At the TASK level, CuCNSe (space group P6$_3$mc, #186) shows a hole mass (harmonic mean over directions) of 0.646 m_e. At the PBEsol level, LiAgCl$_2$ (space group I$\bar{4}$2d, #122) shows a hole mass (harmonic mean over directions) of 2.549 m_e, a shear modulus (Hill average) of 4.58 GPa, a Young's modulus (Hill average) of 13.07 GPa, an elastic constant C11 of 33.52 GPa and an elastic constant C12 of 28.78 GPa. At the EV93 level, YPdAs (space group F$\bar{4}$3m, #216) shows a hole mass (harmonic mean over directions) of 0.123 m_e. At the PBEsol level, BiSbV$_2$O$_8$ (space group P2, #3) (remark: doubtful) shows a hole mass (harmonic mean over directions) of 1.325 m_e. According to PBEsol, Ge$_5$S$_2$Te$_3$ (space group Cm, #8) has a hole mass (harmonic mean over directions) of 0.086 m_e, a shear modulus (Hill average) of 30.12 GPa, a Young's modulus (Hill average) of 73.71 GPa, a Poisson's ratio (Hill average) of 0.224 and a longitudinal speed of sound in a polycrystal of 3.843 km/s. At the PBEsol level, Sc$_2$CdO$_4$ (space group R3m, #160) shows a hole mass (harmonic mean over directions) of 1.319 m_e, a shear modulus (Hill average) of 34.28 GPa, a Young's modulus (Hill average) of 95.65 GPa, an elastic constant C11 of 219.4 GPa and an elastic constant C12 of 142.1 GPa. At the r²SCAN level, Mg$_5$TeSe$_4$ (space group Immm, #71) shows a hole mass (harmonic mean over directions) of 0.458 m_e. According to LDA, Zn$_2$PCl$_2$ (space group C2/m, #12) has a hole mass (harmonic mean over directions) of 0.646 m_e. According to PBEsol, Pt$_4$Ge$_4$TeS$_3$ (space group R3, #146) has a hole mass (harmonic mean over directions) of 0.285 m_e, a shear modulus (Hill average) of 76.31 GPa, a Young's modulus (Hill average) of 194.4 GPa, a highest zone-centre vibration of the computed cell of 320.7 cm⁻¹, an energy of mixing from PtGeTe and PtGeS in the P213 structure of 52.14 meV/atom and a Poisson's ratio (Hill average) of 0.274. According to r²SCAN, PbSi$_4$C$_5$ (space group P3m1, #156) has a hole mass (harmonic mean over directions) of 0.619 m_e. At the BEEF-vdW level, Pb$_3$CdS$_4$ (space group R$\bar{3}$m, #166) shows a hole mass (harmonic mean over directions) of 0.364 m_e. According to PBEsol, Li$_3$SbSe$_2$S$_2$ (space group Fmm2, #42) (remark: doubtful) has a hole mass (harmonic mean over directions) of 0.671 m_e.